Formula & Case & Functional & Remark & Substitution energy (Mg taken from solid Mg, Ti returned to solid Ti) [eV] & Segregation energy (from the like site 4.5 Å deep, negative if this site is favored) [eV] \\
\hline
Mg in place of one Ti atom 4.2 Å below the Si-terminated C49-TiSi2(021) surface & axes a < c < b & rev-vdW-DF2 & this method missed its lab check on pure metals; the real surface would probably be partly covered by its own adatoms & 2.91 & 0.07 \\